* Li2TaNbO6 (lithium tantalum niobium oxide) [R3]: PBEsol volume per atom 11 Å³/atom
* WMoS2Se2 [P-6m2], neutral vacant Mo site (Va_Mo), 24-atom cell: PBE+D3(BJ) average outward displacement of the defect's nearest neighbors 0.016 angstrom, maximum displacement of a host atom from its unrelaxed position 0.046 angstrom
* Pb2TeS [R-3m], (11-20) face, 6.7 Å film: PBE electron work function 4.4 eV
* TiSnPtSe6 (titanium tin platinum selenide) [Cm], two-dimensional structure, 2 layers: PBE+D3(BJ) cleaving energy 0.5 J/m2